Simulation summary

Q: What does BLYP give for the (010) facet of VMoO5 (Cm) (3.7 Å thin film)?
A: The net spin moment is 0.14 Bohr magnetons per atom.

Q: What does vdW-DF2 give for the (100) facet of VMoN (P4/nmm) (7.2 Å thin film)?
A: The net spin moment is 0.10 Bohr magnetons per atom.

Q: What does HSE06 give for V2Ti2O7 (P-1)?
A: The net spin moment is 0.36 Bohr magnetons per atom.

Task: estimate the r2SCAN result for tetragonal double perovskite Ba2HoTaO6.
Answer: net spin moment 0.40 Bohr magnetons per atom

Q: What does HSE12 give for the (110) facet of Mn2FeGa (Fm-3m) (6.1 Å thin film)?
A: The net spin moment is 2.60 Bohr magnetons per atom.

Q: What does PBEsol give for the (11-20) facet of RuNi2Cu (P-6m2) (3.8 Å thin film)?
A: The net spin moment is 0.27 Bohr magnetons per atom.

Task: estimate the HSE06 result for Ni3Fe (P4/mmm).
Answer: net spin moment 1.28 Bohr magnetons per atom
As measured, Ni3Fe (Cu3Au type, Pm-3m) has a saturation moment per atom of 1.2 μB (ordered, approximate).

Q: What does optB86b-vdW+SOC give for the (100) facet of PtPd3Ni4 (I4/mmm) (3.8 Å thin film)?
A: The net spin moment is 0.53 Bohr magnetons per atom.

Q: What does PBEsol give for the (110) facet of Ru2CoCuAl4 (P4mm) (6.3 Å thin film)?
A: The net spin moment is 0.02 Bohr magnetons per atom.

Task: estimate the r2SCAN result for the (010) facet of PbCuF4 (C2/m) (8.6 Å thin film).
Answer: net spin moment 0.17 Bohr magnetons per atom

Q: What does HSE06 give for the (001) facet of VSnS4 (P21/c) (6.2 Å thin film)?
A: The net spin moment is 0.17 Bohr magnetons per atom.

Q: What does r2SCAN give for a slab cut parallel to the (100) plane of YMnSiN (approximately 7 Å thick, indexed in the ordered unit cell, with Ni on the outermost Mn sites)?
A: The net spin moment is 0.24 Bohr magnetons per atom.

Task: estimate the LDA result for the (010) surface of Rb2P2MnS6 (P21/c) (12.2 Å film).
Answer: net spin moment 0.45 Bohr magnetons per atom

Task: estimate the r2SCAN result for the (10-10) facet of PdNi3 (R-3m) (5.2 Å thin film).
Answer: net spin moment 0.73 Bohr magnetons per atom

Task: estimate the r²SCAN+rVV10 result for the (010) facet of Rb2NaMnO4 (P21/m) (5.9 Å thin film).
Answer: net spin moment 0.25 Bohr magnetons per atom

Q: What does PBEsol give for a (010) film of RuIrCo3 (about 7 Å thick (on the ordered crystal's own axes))?
A: The net spin moment is 0.70 Bohr magnetons per atom.

Task: estimate the HSEsol result for the (111) facet of RhNi3 (Pm-3m) (4.1 Å thin film).
Answer: net spin moment 0.97 Bohr magnetons per atom

Task: estimate the HSE12 result for the (010) facet of M-TbTaO4 (10.9 Å thin film).
Answer: net spin moment 1.00 Bohr magnetons per atom

Task: estimate the LDA result for MnCo2Ga3 (P4/mmm).
Answer: net spin moment 0.40 Bohr magnetons per atom

Q: What does BEEF-vdW give for the (100) facet of VFePt2 (Pmmn) (8.6 Å thin film) (remark: doubtful)?
A: The net spin moment is 0.40 Bohr magnetons per atom.

Q: What does HSE06 give for the (11-20) facet of V2SnO6 (P-31m) (7.3 Å thin film) (remark: doubtful: a missing or small moment may come from starting with too little spin, or none)?
A: The net spin moment is 0.00 Bohr magnetons per atom.

Task: estimate the OFR2 result for Fe4Co8In3Ga (Pm-3m).
Answer: net spin moment 1.28 Bohr magnetons per atom

Q: What does r2SCAN give for a (10-11) film of CoPt4 (about 7 Å thick ({733} on the underlying cubic axes), with Ir for the outermost Pt)?
A: The net spin moment is 0.73 Bohr magnetons per atom.

Task: estimate the HSE06 result for a 2D slab of CdMn2Br6 (C2/m) (N = 2 layers).
Answer: net spin moment 1.11 Bohr magnetons per atom

Task: estimate the BEEF-vdW result for CrIn2Se4 (Imma).
Answer: net spin moment 0.48 Bohr magnetons per atom

Task: estimate the PBEsol result for WIr3Co2 (C2/m).
Answer: net spin moment 0.37 Bohr magnetons per atom

Task: estimate the HISS result for the (100) facet of PtNi6Zn2 (C2/m) (15.1 Å thin film).
Answer: net spin moment 0.59 Bohr magnetons per atom

Q: What does LDA+SOC give for FeIr2Rh (Pmm2) (remark: not the ground state)?
A: The net spin moment is 0.46 Bohr magnetons per atom.

Task: estimate the MS-PBEl result for LaUAs2 (P4/mmm).
Answer: net spin moment 0.64 Bohr magnetons per atom

Q: What does PBEsol give for the (010) facet of MnFe2Co3 (Cmmm) (4.0 Å thin film)?
A: The net spin moment is 2.29 Bohr magnetons per atom.

Task: estimate the HISS result for the (11-20) facet of MgLa2MnO6 (R-3) (5.5 Å thin film).
Answer: net spin moment 0.30 Bohr magnetons per atom

Q: What does HSE06 give for the (110) facet of Zr2MnRh (P4/mmm) (9.0 Å thin film)?
A: The net spin moment is 0.55 Bohr magnetons per atom.